BaAu2GeS4 (I222)
functional: r2SCAN, averaged at 300 K, over all directions
avg. m_h*: 0.58 m_e

BaCa2Cd6P6 (P-31m)
functional: r2SCAN, averaged at 300 K, over all directions
avg. m_h*: 0.42 m_e

TmCrS3 (P6322)
functional: r2SCAN, without spin-orbit coupling, averaged at 300 K, over all directions
avg. m_h*: 2.87 m_e

Ba2PbTiO6 (Fm-3m)
functional: r2SCAN, averaged at 300 K, over all directions
avg. m_h*: 2.02 m_e

AgCd2AlS4 (I-42m)
functional: r2SCAN, averaged at 300 K, over all directions
avg. m_h*: 2.17 m_e

Tl2Si2O5 (Pbcn)
functional: r2SCAN, without spin-orbit coupling, averaged at 300 K, over all directions
avg. m_h*: 2.11 m_e

PbMgSc4S8 (F-43m)
functional: a calculation of effective masses (r2SCAN on HSE06's structure, without spin-orbit coupling)
avg. m_h*: 0.76 m_e
minimum eigenvalue of the hole effective-mass tensor: 0.76 m_e
maximum eigenvalue of the hole effective-mass tensor: 0.76 m_e
hole density-of-states effective mass: 2.58 m_e
vertical energy spacing from the valence band edge to the next band below: 1.85 eV
minimum energy spacing between the highest and second-highest valence bands near the band edge: 1.56 eV